Simulation summary

compound  symmetry  system  theory  remark  result
gaseous C2H5Cl  -  name: chloroethane  ωB97M-V//ωB97X-D3(BJ)  -  contribution of carbon 2p atomic orbitals to the molecular orbital holding the excess electron in the dissociated anion 92 %; contribution of hydrogen 1s atomic orbitals to the molecular orbital holding the excess electron in the dissociated anion 6 %; RMS radius of the excess-electron orbital in the fragmented anion 1.3 Å
As2NaSn2  R-3m  r2SCAN-optimized geometry  HSE06 + Boltzmann transport with a constant mean free path  the same calculation in r2SCAN missed its lab check; without dispersion, so weakly bound layers or chains may lie too far apart; the mean Hall coefficient's sign depends on the scattering that is assumed; so anisotropic that a polycrystal's value can lie far from the mean  ordinary RH (B ∥ a, B → 0, 295 K) 7.90 ×10⁻¹⁰ m³/C; ordinary weak-field Hall coefficient at 295 K with the field along the c axis (negative for electron-like carriers) 2.55 ×10⁻¹⁰ m³/C; ordinary Hall coefficient R0 in the weak-field limit at 295 K, averaged over directions (negative for electron-like carriers) 6.12 ×10⁻¹⁰ m³/C
gas-phase dissociative ionization e⁻ + Zn(NMe2) → Zn + NMe2⁺ + 2 e⁻  -  -  CCSD(T)//ωB97X-D3(BJ)  not checked against measurements; a ground state's spin is unsure; the ion is taken intact, though it has a lower isomer  thermochemical threshold at 0 K 9.47 eV
In-doped ZnO (P63mc, 2.08% of Zn sites substituted, 8.8×10²⁰ cm⁻³)  -  non-SOC calculation, ordered array of neutral impurities, host at its undoped r2SCAN lattice constants  TASK on r2SCAN geometries  not checked against measurements  doped-to-undoped band velocity ratio at the Fermi surface, corrected for supercell band folding 0.98; spectral weight retained by the unfolded band at EF 91 %; In-derived fraction of the band at the Fermi level EF 7.6 %; projection of the pristine host band onto the atom the dopant replaces, at the Fermi surface 1.0 %